Calculated properties

| Crystal | Space group | Case | Theory | Remark | Result |
|---|---|---|---|---|---|
| Hf2S2Se4Ti | - | 2D form | r2SCAN meta-GGA | - | valence band maximum below the vacuum level 5.90 eV |
| Al3Rh2 (0001) surface | P-3m1 | film 10.2 angstroms in thickness | rev-vdW-DF2 | doubtful: it includes the strain energy of another functional's geometry | surface energy σ 1.64 J/m^2 |
| GeLiPdSc | F-43m | - | PBEsol+DMFT | - | maximum PM-phase persistent d-shell moment 0.015 μ_B; largest instantaneous d-electron local moment 0.767 μ_B |
| AsBa2GaPt6 | R-3m | - | HSE06 hybrid DFT | - | calculated band gap 0.00 eV |
| CLa5S4 | - | (110) slab, around 13 Å thick, {210} surface in the parent cubic setting, substitutional Gd on the outermost La sites | DFT (PBEsol) | - | nearest-neighbor distance averaged over all atoms 2.696 Å; thickness between the outermost atoms 11.44 Å; minimum distance d_min from a substitution site to any atom in the rest of the slab 2.292 Å |
| Sc5Au4In | P4/mmm | (101) surface, 13.2 Å film | r2SCAN meta-GGA | - | vacuum work function 3.66 eV |
| GaTi (001) surface | I41/amd | film 9.6 angstroms in thickness | r2SCAN meta-GGA | - | density of states N(E) averaged over approximately E_F ± 0.2 eV 0.697 states/eV per atom |
| AlMo6Ti2 | C2/m | - | MACE-MPA-0 (machine-learned potential) | - | volume 15.8 Å³/atom |